Calculated properties

Task: estimate the DFT-r2SCAN result for TiV2C [Cmcm].
Answer: cell volume per atom 11 Å^3/atom

Task: estimate the DFT-r2SCAN result for Sr3Sc2O6 [No. 139].
Answer: cell volume per atom 15 Å^3/atom